Computed values

| Crystal | Case | Method | Remark | Shortest bond from adsorbate N to surface Mo [Å] |
|---|---|---|---|---|
| NO over Mo(110) half covered by a (2×1) O adlayer in threefold hollows | coverage 0.89 per nm², intact | vdW-DF2 | a bond of the surface opens | 2.05 |
| Mo(NtBu)2(NMe2)2 adsorbed on bare β-Mo2N(001) | coverage 0.69 per nm², intact | vdW-DF2 | the surface is metastable, as it has a lower form | 2.06 |